First-principles data

A Tl-for-Zn substitution (site 2 of 2) in monoclinic ZnAs$_2$ (x_Tl = 6.25%) was studied in DFT (LDA), where its calculated occupied-unoccupied gap equals 0.000 eV.